DFT results

Hg2Cd4S4TeSe [P1] (+1.5% equibiaxial strain in (001)) was studied in HSE, where its theoretical lowest direct bandgap equals 1.115 eV.

Cu3Ir4 [R3] (at 20 GPa) was studied in GGA-PBEsol, where its frequency of the lowest Γ-point optical mode (negative values denote imaginary frequencies) equals 114.5 cm⁻¹.

RuIr2 [Immm] was studied in BEEF-vdW, where its theoretical band gap equals 0.0 eV.

Nb2W3Mo4 [P-3m1] (+1% biaxial strain in the (0001) plane) was studied in GGA-PBEsol (remark: without LO-TO splitting), where its highest phonon wavenumber at q = 0 (without LO–TO splitting) equals 247 cm⁻¹.

Within WC, PbNiCa [P4/nmm] is found to have a N(E) within ~0.2 eV of EF of 0.807 states/eV per atom, a polycrystalline shear modulus in the Voigt-Reuss-Hill approximation of 22.83 GPa, an aggregate Young's modulus Y (VRH) of 61.18 GPa, an elastic stiffness coefficient c11 of 108.6 GPa, an elastic stiffness coefficient c12 of 44.92 GPa and an elastic stiffness coefficient c13 of 42.65 GPa.

NiCu2Co [C2/m] was studied in OFR2, where its net magnetic moment μ equals 0.5 μB per atom.

ZnHg2CdTe4 [P-4m2] was studied in DFT-LDA, where its ΔHf equals -0.2 eV/atom.

Au2PtHf [P4/mmm] was studied in HSE12s, where its N(E) within ~0.2 eV of EF equals 0.705 states/eV per atom and its mean Fermi speed equals 4.051 10⁵ m/s.

RbHgBiBr6 [P312] was studied in GGA-PBEsol, where its elastic stiffness coefficient c44 equals 4.31 GPa, its Poisson's ratio (Voigt–Reuss–Hill average) equals 0.348, its isotropic aggregate VP equals 1.827 km/s, its transverse acoustic velocity vT in polycrystalline form equals 0.883 km/s and its Debye temperature ΘD from the average sound velocity equals 87.63 K.

ZrLu3 [Pm-3m] (with the lattice vectors of Sc3Zr) was studied in SOGGA, where its N(E) within ~0.2 eV of EF equals 1.046 states/eV per atom and its mean Fermi speed equals 3.364 10⁵ m/s.

CuYBaS3 [Cmcm] (shear strain of +3.38% between the [001] and [010] directions) was studied in HISS, where its theoretical band gap equals 2.5 eV.

Within MACE-MPA-0 (machine-learned potential), SnLa3O [Imm2] is found to have a polycrystalline shear modulus in the Voigt-Reuss-Hill approximation of 19.74 GPa, an aggregate Young's modulus Y (VRH) of 51.86 GPa, a Poisson's ratio (Voigt–Reuss–Hill average) of 0.314, an isotropic aggregate VP of 3.352 km/s, a transverse acoustic velocity vT in polycrystalline form of 1.747 km/s and a Debye temperature ΘD from the average sound velocity of 190.9 K.

V3Ti3C4Si2 [P3m1] was studied in r²SCAN, where its average volume per atom equals 11 A^3/atom.

Within r²SCAN, IrCrTa2 [P4/mmm] (at 16 GPa) is found to have a frequency of the lowest Γ-point optical mode (negative values denote imaginary frequencies) of 120.3 cm⁻¹.

Within evGW@r²SCAN, dicadmium stannate (Cd2SnO4) [Pbam] (uniaxially strained by +0.75% along [001]) is found to have a theoretical band gap of 2.0 eV.

RuLaBa2O6 [P-1] was studied in TASK (remark: not the ground state), where its net magnetic moment μ equals 0.3 μB per atom.

PtCr2 [Fd-3m] was studied in r²SCAN, where its average volume per atom equals 12 A^3/atom.

VCdAg2Te4 [I-42m] (uniaxially strained by -1% along [001]) was studied in N12, where its average volume per atom equals 31 A^3/atom.

Within PET-OMat-S (machine-learned potential), Ti2ZrN3 [P4/mmm] is found to have an elastic stiffness coefficient c44 of 118.1 GPa, a Poisson's ratio (Voigt–Reuss–Hill average) of 0.266, an isotropic aggregate VP of 8.626 km/s, a transverse acoustic velocity vT in polycrystalline form of 4.869 km/s and a Debye temperature ΘD from the average sound velocity of 734.0 K.

ZnMgSi2Sb3P [P1] (uniaxially strained by +0.8% along [001]) was studied in DD-r²SCANH, where its theoretical lowest direct bandgap equals 1.407 eV.

Within DFT-LDA, Ga3InTe2S2 [P3m1] is found to have a ΔHf of -0.4 eV/atom.

GaNiPdHf [F-43m] was studied in vdW-DF2, where its frequency of the lowest Γ-point optical mode (negative values denote imaginary frequencies) equals 81.13 cm⁻¹.

Within PET-MAD-S 1.6 (machine-learned potential), V2ScYO8 [I-4] (+1.5% equibiaxial strain in (001)) is found to have an E_strain of 4.400 meV/atom and an average in-plane normal stress (+ tensile, − compressive) of 4.125 GPa.

Zn2MgS3 [I-4m2] (shear strain of +0.75% between the [001] and [110] directions) was studied in vdW-DF-cx, where its E_strain equals 0.111 meV/atom and its shear stress equals 0.240 GPa.